calcium zinc silicide CaZnSi (P63/mmc); DFT-HSE06; heat of formation -0.46 eV atom⁻¹
V4CuZn intermetallic (P4/mmm); rSCAN (remark: doubtful: it includes the strain energy of another functional's geometry); heat of formation 0.00 eV atom⁻¹
TaAlCu4 intermetallic (F-43m); DFT-r2SCAN; heat of formation 0.05 eV atom⁻¹
rhombohedral LaAlO3; r2SCAN+D3(BJ); heat of formation -3.68 eV atom⁻¹ [experimental value: formation enthalpy -1801.6 kJ/mol, or -3.7345 eV/atom (perovskite, 298 K)]
Ga3Al3P2As4 (P3m1); DFT-HSE06 (remark: doubtful: it includes the strain energy of another functional's geometry); heat of formation -0.56 eV atom⁻¹
Ti3TaRu4 (P4/mmm); PET-OMat-S (machine-learned potential); heat of formation -0.65 eV atom⁻¹
zirconium vanadium oxide Zr3VO (Pm-3m); SCAN+rVV10; heat of formation -1.09 eV atom⁻¹
CdTl4Sb4Se (R3m); DFT-PBEsol; heat of formation 0.06 eV atom⁻¹
Cd3SeTe2 (I-4m2); DFT (LDA); heat of formation -0.29 eV atom⁻¹
CdHg2S2Se (C2); PET-OMat-S+D3(BJ) (machine-learned potential); heat of formation -0.34 eV atom⁻¹
Y2Tl2SSe3 (P3m1); MS2 (remark: doubtful: it includes the strain energy of another functional's geometry); heat of formation -1.48 eV atom⁻¹
SrIn2O4 (C2); DFT-r2SCAN; heat of formation -2.09 eV atom⁻¹
molybdenum iridium germanide MoIrGe (Imma); BEEF-vdW; heat of formation -0.05 eV atom⁻¹
TiAgZn intermetallic (P-6m2); RPA@r2SCAN; heat of formation -0.03 eV atom⁻¹
Ga3AlBi3As (Pm); r2SCAN+SOC; heat of formation -0.06 eV atom⁻¹
VPd2Zn (P4/mmm); vdW-DF-C09; heat of formation -0.38 eV atom⁻¹
Cs2MoOBr5 (I4mm); DFT (LDA) (remark: doubtful: it includes the strain energy of another functional's geometry); heat of formation -1.63 eV atom⁻¹
FeSn4 intermetallic (I4/mmm); DFT-r2SCAN; heat of formation 0.21 eV atom⁻¹
CrPt5 intermetallic (P-62m); SevenNet-l3i5 (machine-learned potential) (remark: not the ground state); heat of formation -0.12 eV atom⁻¹
rubidium mercury selenide Rb2HgSe2 (I4/mmm); DFT (LDA) (remark: doubtful: it includes the strain energy of another functional's geometry); heat of formation -0.82 eV atom⁻¹
NiS (Fm-3m); DFT-r2SCAN; heat of formation -0.33 eV atom⁻¹ [experimental value: NiS (α): formation enthalpy -82 kJ/mol, or -0.425 eV/atom]
hafnium zirconium titanium sulfide HfZrTi2S8 (P3m1); rVV10; heat of formation -1.55 eV atom⁻¹
HfRh2Co intermetallic (P4/mmm); SCAN (remark: doubtful: it includes the strain energy of another functional's geometry); heat of formation -0.71 eV atom⁻¹
Cs2OsO2Br4 (C2/m); BEEF-vdW; heat of formation -1.31 eV atom⁻¹